DFT results

r2SCAN run on rocksalt CaSe (space group Fm-3m) finished: B_0 = 52 GPa [experiment: bulk modulus 52 GPa (298 K, isothermal)]
r²SCAN+rVV10 run on monoclinic CaMgSi2N4 (space group Pc) finished: B_0 = 166 GPa
r²SCAN+rVV10 run on Dy2CF2 (space group R-3m) finished: B_0 = 60 GPa
r²SCAN+rVV10 run on Pb4BiMn5Te10 (space group C2/m) finished: B_0 = 51 GPa
r2SCAN run on BaSr9Be4Ti2N12 (space group P4/nmm) finished: B_0 = 87 GPa
r2SCAN run on Mg3Sc2GeS4 (space group C2/m) finished: B_0 = 80 GPa
r2SCAN run on hexagonal Al12O17 (space group P63/mmc) finished: B_0 = 169 GPa
r²SCAN+U run on tetragonal Ba3Fe2TiO8 (space group P4/mmm) finished: B_0 = 140 GPa